Computed values

With hybrid DFT (HSE06), we obtain for Sr2CaMgCd2Sb2As2 [Cm] a mean interatomic distance between strontium and its 11 nearest neighbouring atoms of 3.580 angstrom.